First-principles data

| formula | symmetry | theory | result |
|---|---|---|---|
| MoRh$_2$Pd | #59 | r²SCAN | interband ε2 (0.5 eV) 90; interband ε2 (0.75 eV) 76; interband ε2 (1 eV) 55; interband ε2 (1.25 eV) 54; interband ε2 (1.5 eV) 46; interband ε2 (2 eV) 49 |
| V$_2$NiCu | #123 | r²SCAN | interband ε2 (0.5 eV) 87; interband ε2 (0.75 eV) 56; interband ε2 (1 eV) 39; interband ε2 (1.25 eV) 35; interband ε2 (1.5 eV) 29; interband ε2 (2 eV) 22 |
| HfZrNb2Ge2 | I4mm | r²SCAN | interband ε2 (3 eV) 16; interband ε2 (5 eV) 9.9 |
| Ag$_2$Se | #63 | r²SCAN | interband ε2 (0.5 eV) 1.1; interband ε2 (0.75 eV) 3.7; interband ε2 (1 eV) 7.4; interband ε2 (1.25 eV) 8.8; interband ε2 (1.5 eV) 8.3; interband ε2 (2 eV) 9.7 |
| BaCu$_2$BiSb | #129 | r2SCAN+rVV10 | interband ε2 (0.5 eV) 39; interband ε2 (0.75 eV) 21; interband ε2 (1 eV) 12; interband ε2 (1.25 eV) 6.7; interband ε2 (1.5 eV) 4.9; interband ε2 (2 eV) 10 |
| Ba3Pt2Sb4 | C2/m | r2SCAN+rVV10 | interband ε2 (0.5 eV) 14; interband ε2 (0.75 eV) 7.3; interband ε2 (1 eV) 9.8; interband ε2 (1.25 eV) 19; interband ε2 (1.5 eV) 20; interband ε2 (2 eV) 14 |
| TiMoZn$_6$ | #123 | r²SCAN | interband ε2 (3 eV) 13; interband ε2 (5 eV) 15 |
| La3IrIn5 | P-62m | r²SCAN | interband ε2 (3 eV) 14; interband ε2 (5 eV) 7.9 |
| Y$_3$RhPd$_2$InSn$_2$ | #38 | r²SCAN | interband ε2 (0.5 eV) 23; interband ε2 (0.75 eV) 14; interband ε2 (1 eV) 17; interband ε2 (1.25 eV) 23; interband ε2 (1.5 eV) 19; interband ε2 (2 eV) 17 |
| CoPt$_4$ | #87 | r²SCAN | interband ε2 (0.5 eV) 112; interband ε2 (0.75 eV) 73; interband ε2 (1 eV) 65; interband ε2 (1.25 eV) 53; interband ε2 (1.5 eV) 43; interband ε2 (2 eV) 29 |
| Sc$_2$MgAu$_2$ | #127 | r²SCAN | interband ε2 (0.5 eV) 68; interband ε2 (0.75 eV) 42; interband ε2 (1 eV) 36; interband ε2 (1.25 eV) 26; interband ε2 (1.5 eV) 19; interband ε2 (2 eV) 16 |
| RhIr2 | Immm | r²SCAN | interband ε2 (0.5 eV) 225; interband ε2 (0.75 eV) 83; interband ε2 (1 eV) 56; interband ε2 (1.25 eV) 47; interband ε2 (1.5 eV) 43; interband ε2 (2 eV) 38 |